Computed values

r2SCAN run on SrIr2Al9 [P6/mmm] finished: V/N = 19.1 Å3/atom
r2SCAN run on Y₅Cu₄Ga [P4/mmm] finished: V/N = 21.2 Å3/atom
r2SCAN+U run on Rb₂NiPu₃O₁₂ [P1̄] finished: V/N = 16.9 Å3/atom
r2SCAN run on Ba₂MgCu₃As₄ [P4̄m2] finished: V/N = 21.0 Å3/atom
r2SCAN+U run on TlAg₂CoF₈ [P2/m] finished: V/N = 15.0 Å3/atom
r2SCAN run on RbUPuO6 [C2/m] finished: V/N = 19.2 Å3/atom
r2SCAN run on MnCoNiSb [F-43m] finished: V/N = 13.9 Å3/atom
r2SCAN run on La₅RhIn₂ [Pbam] finished: V/N = 32.2 Å3/atom
r2SCAN run on V₂Ni₉Cu [P4/mmm] finished: V/N = 10.8 Å3/atom
r2SCAN run on ScAlF₆ [R3̄] finished: V/N = 13.0 Å3/atom
r2SCAN run on Hf₂Ir₃Si [R3̄m] finished: V/N = 15.9 Å3/atom
r2SCAN run on SrNiGe₃ [I4mm] finished: V/N = 19.0 Å3/atom